DFT results

PET-OMat-S (machine-learned potential) run on Zn2Au2Pb3P4 [P-3m1, trigonal], +2.4% shear, axes [11-20] and [0001] finished: strain energy Es = 1.023 meV/atom, shearing stress = 0.609 GPa